* a-InGaZnO4 (cooling rate 3 K/ps), Zn atom (bonded to 5 O; 2.51 Å from the defect) at an O vacancy holding two H (charge +2; as one H on metal and a hydroxyl; the missing O was bonded to 1 In, 1 Ga and 1 Zn; nearest metals In at 2.0 Å, Ga at 2.0 Å, Zn at 2.5 Å, Zn at 2.9 Å and Ga at 2.9 Å): r²SCAN (remark: not checked against measurements; a learned potential made the glass; without the cell's charged background, about 0.2 eV higher per unit of positive charge; with the core hole its sign may differ) initial-state Zn 1s binding-energy shift (relative to its element's mean in the defect-free film) -0.16 eV, initial-state Zn 1s binding-energy shift (relative to the same atom without the defect) -0.25 eV